r2SCAN predicts that B3 Be1 N2 Zr4 in R3m, rhombohedral has an electron-phonon resistivity at 300 K of 22.4 uOhm cm.
r2SCAN gives Au2 Sb1 Sn1 in P4/mmm, tetragonal an electron-phonon resistivity at 300 K of 11.3 uOhm cm.
r2SCAN gives Ti3B2C2 in R-3m an electron-phonon resistivity at 300 K of 9.2 uOhm cm.
PBEsol predicts that Nb3Ga2 in P4/mbm has an electron-phonon resistivity at 300 K of 17.4 uOhm cm.
r2SCAN predicts that Ti4GeN2 in Cmcm has an electron-phonon resistivity at 300 K of 43.2 uOhm cm.
r2SCAN predicts that Cu2 K1 Te2 in I4/mmm, tetragonal has an electron-phonon resistivity at 300 K of 35.6 uOhm cm.
r2SCAN predicts that N4 Sc3 Zr1 in Pm-3m, cubic has an electron-phonon resistivity at 300 K of 11.7 uOhm cm.
r2SCAN predicts that B6 C1 Sc1 Ti3 in R3m, rhombohedral has an electron-phonon resistivity at 300 K of 10.8 uOhm cm.
r2SCAN gives Au1 Dy2 Ir1 in Fm-3m, cubic an electron-phonon resistivity at 300 K of 13.9 uOhm cm.
r2SCAN predicts that C1 Mo1 N1 Nb1 in Pmm2, orthorhombic has an electron-phonon resistivity at 300 K of 18.5 uOhm cm.
r2SCAN predicts that B4 Hf1 Nb1 in P6/mmm, hexagonal has an electron-phonon resistivity at 300 K of 6.8 uOhm cm.
r2SCAN gives Al7 Mg1 Ni6 Si2 Tb2 in Cmmm, orthorhombic an electron-phonon resistivity at 300 K of 13.1 uOhm cm.
r2SCAN predicts that RbAg3Au2 in P6/mmm has an electron-phonon resistivity at 300 K of 8.7 uOhm cm.
r2SCAN predicts that V2Mo in P-3m1 has an electron-phonon resistivity at 300 K of 17.4 uOhm cm.
PBEsol predicts that Mo1 N1 in P6_3/mmc, hexagonal has an electron-phonon resistivity at 300 K of 15.2 uOhm cm.
r2SCAN predicts that B4 Nb1 Sc1 in Immm, orthorhombic has an electron-phonon resistivity at 300 K of 8.0 uOhm cm.
r2SCAN gives TaTcSi in P-62m an electron-phonon resistivity at 300 K of 132.9 uOhm cm.
r2SCAN gives Sc6ZrN7 in R-3m an electron-phonon resistivity at 300 K of 26.0 uOhm cm.
r2SCAN predicts that Ni3 Pt1 Si4 in P2_1/m, monoclinic has an electron-phonon resistivity at 300 K of 16.6 uOhm cm.
r2SCAN gives C4 Ti5 V1 in C2/m, monoclinic an electron-phonon resistivity at 300 K of 78.2 uOhm cm.
PBEsol gives Hf1 N2 Zr1 in R-3m, rhombohedral an electron-phonon resistivity at 300 K of 12.7 uOhm cm.
r2SCAN gives Cu1 Y1 Zn4 in P-6m2, hexagonal an electron-phonon resistivity at 300 K of 15.9 uOhm cm.
r2SCAN gives Dy1 Hf1 Ru3 Sc1 in P4mm, tetragonal an electron-phonon resistivity at 300 K of 5.7 uOhm cm.
r2SCAN predicts that inverse perovskite Lu3InN has an electron-phonon resistivity at 300 K of 22.9 uOhm cm.